Simulation summary

r2SCAN+rVV10 gives CsRbPt [P63/mmc] a magnetization M of 0.00 μB/atom.